First-principles data

LaLuO3 (lanthanum lutetium oxide) in C2/m by PBEsol+D3(BJ) (remark: doubtful: it includes the strain energy of another functional's geometry) → ΔE_mix vs. P-3m1 Lu2O3 and P-3m1 La2O3 46.02 meV atom⁻¹
La3LuO6 in Cm by PBEsol (remark: doubtful: the cell and its end members may not have kept one structure) → ΔE_mix vs. P-3m1 Lu2O3 and P-3m1 La2O3 28.11 meV atom⁻¹
LaLu3O6 in Cm by PBEsol+D3(BJ) (remark: doubtful: it includes the strain energy of another functional's geometry) → ΔE_mix vs. P-3m1 Lu2O3 and P-3m1 La2O3 29.74 meV atom⁻¹